Computed values

hexagonal CoGeMn(101̄0) surface [P6₃/mmc, No. 194], thickness t = 3.5 Å
functional: HISS
N(E) within ~0.2 eV of EF: 0.322 states/eV per atom
spin polarisation near the Fermi level: 24.15 %
largest on-site spin moment: 4.246 Bohr magnetons

tetragonal CaLaZn(100) surface [I4mm, No. 107], thickness t = 5.4 Å
functional: HSE
computed band gap Eg: 0.00 eV

SrIrCuO5 [C2/c], (010) surface, 9.4 Å film
functional: r²SCAN
E_surf: 1.15 J m⁻²

monoclinic Co₆NiTi₅ [C2/m, No. 12], neutral antisite titanium on the cobalt sublattice (next to 5 Co, 1 Ni and 7 Ti), 24-site supercell, all Δμ = 0 relative to the elemental phases
functional: r2SCAN+rVV10
remark: doubtful: it includes the strain energy of another functional's geometry
E_form: 0.40 eV

La6NbO12 [R-3], (11-20) surface, 10.2 Å film
functional: HSE
N(E) within ~0.2 eV of EF: 0.587 states/eV per atom

Pt3In [C2/m], neutral Pt vacancy (site 3 of 3), 32-atom cell
functional: GGA-PBEsol
remark: doubtful: it relaxed to a cell whose proportions differ from the given one's by over 8%
N(E) within ~0.4 eV of EF: 0.611 states/eV per atom

monoclinic Mo₃S₄Se₆W₂ [Cm, No. 8], neutral antisite selenium on the tungsten sublattice (next to 2 S and 4 Se), 30 atoms/cell
functional: r2SCAN+rVV10
computed largest energy gap near the Fermi level: 0.396 eV
computed energy of the lowest unoccupied state relative to the highest occupied state: 0.194 eV

tetragonal CrCu₈ [I4/mmm, No. 139]
functional: GGA-PBEsol
cell volume per atom: 11.7 Å3/atom

tetragonal AuPb₃(101) surface [I4̄2m, No. 121], thickness t = 8.0 Å
functional: MS-B86bl
remark: doubtful: it includes the strain energy of another functional's geometry
E_surf: 0.35 J m⁻²

monoclinic Cd₃Mg₃Se₅Te [Cm, No. 8]
functional: PET-MAD-S 1.6+D3(BJ) (machine-learned potential)
enthalpy of formation: -1.04 eV per atom

rhombohedral AlAs₄B₃ [R3m, No. 160]
functional: GGA-PBEsol
N(E) within ~0.2 eV of EF: 0.086 states/eV per atom

rhombohedral FeHf₂V₃ [R3̄m, No. 166], hafnium-site scandium, 1 out of 8
functional: HSE
N(E) within ~0.4 eV of EF: 0.772 states/eV per atom

tetragonal PtRh₂Ru [I4̄m2, No. 119]
functional: HSE
N(E) within ~0.2 eV of EF: 0.899 states/eV per atom
mean magnitude of the group velocity on the Fermi surface: 5.669 10⁵ m/s

tetragonal BiScSe [P4/nmm, No. 129]
functional: HSEsol
N(E) within ~0.4 eV of EF: 0.431 states/eV per atom

orthorhombic NiSi₃Sr₂ [Pmm2, No. 25], neutral missing silicon atom (next to 2 Ni and 1 Si), 24-site supercell, all Δμ = 0 relative to the elemental phases
functional: r²SCAN
E_form: 2.38 eV

tetragonal Al₂AuBaGe [I4mm, No. 107], neutral missing barium atom, 25 atoms/cell
functional: r²SCAN
average displacement of first-nearest-neighbor atoms away from the defect site: -0.030 angstrom
largest atomic shift in the host crystal: 0.076 angstrom

hexagonal Ag₃Mg(0001) surface [P6₃/mmc, No. 194], thickness t = 9.5 Å
functional: GGA-PBEsol
remark: doubtful: the k-mesh, or the interpolation on it, may be too coarse
E_surf: 0.98 J m⁻²

TlCNS [Pbcm], (010) surface, 6.7 Å film
functional: r²SCAN
ionisation energy: 6.11 eV

tetragonal Cu₆ScSi₂ [P4/mmm, No. 123], scandium-site hafnium, 1 out of 4
functional: GGA-PBEsol
N(E) within ~0.4 eV of EF: 0.339 states/eV per atom

trigonal Ni₃Zn₂Zr [P3̄m1, No. 164]
functional: HSE
computed band gap Eg: 0.00 eV

wolframite-type InO₄V [P2/c, No. 13], oxygen-site phosphorus (2-fold site), 12.5% P substitution
functional: MN15-L
net μ_spin per cell: 1 Bohr magnetons
largest on-site spin moment: 1.050 Bohr magnetons

rhombohedral HfK₄S₈Ti₃ [R3̄m, No. 166]
functional: GGA-PBEsol
N(E) within ~0.4 eV of EF: 0.563 states/eV per atom
formation energy referenced to the R3̄m phases of KHfS₂ and KTiS₂: -5.064 meV per atom

rock-salt PbSe [Fm-3m], Pd substituting for Pb, 1 in 16
functional: GGA-PBEsol
remark: doubtful: the moment doesn't fit the electron count, so bands are partly filled on this k-mesh
computed energy of the lowest unoccupied state relative to the highest occupied state: 0.000 eV

hexagonal Fe₆P₄Zr [P6̄m2, No. 187], neutral antisite phosphorus on the iron sublattice (11-fold site), 33 atoms/cell
functional: r²SCAN
N(E) within ~0.4 eV of EF: 0.492 states/eV per atom

tetragonal AsBiCd₂Cs₂ [P4mm, No. 99], cadmium-site aluminum, 1 out of 8
functional: HSE
remark: doubtful: it includes the strain energy of another functional's geometry
ΔE_sub: 0.39 eV

tetragonal HfSeTa [P4/nmm, No. 129], free-standing 2D crystal, 1 monolayer
functional: vdW-DF3-opt2
remark: doubtful
N(E) within ~0.2 eV of EF: 0.669 states/eV per atom

orthorhombic Ag₄GaSn₃Sr₂ [C222, No. 21], strontium-site sodium, 1 out of 6
functional: PET-OMat-S (machine-learned potential)
ΔE_sub: 1.54 eV

1T-S₂V [P3̄m1, No. 164], sulfur-site carbon, 1 out of 18
functional: rVV10
ΔE_sub: 3.09 eV

cubic N₂W [Fd3̄m, No. 227], tungsten-site niobium, 1 out of 8
functional: WC
ΔE_sub: 0.17 eV

monoclinic AsCdSbSn(010) surface [Cc, No. 9], thickness t = 9.0 Å
functional: HSE
computed direct band gap: 1.296 eV

orthorhombic Ge₄Hf₂Ta₄TiV [Amm2, No. 38]
functional: GGA-PBEsol
remark: doubtful: the cell and its end members may not have kept one structure
formation energy referenced to the I4mm phases of HfTiTa₂Ge₂ and HfVTa₂Ge₂: -1.635 meV per atom

tetragonal AuBaGeIn₂ [I4mm, No. 107]
functional: r²SCAN
N(E) within ~0.4 eV of EF: 0.321 states/eV per atom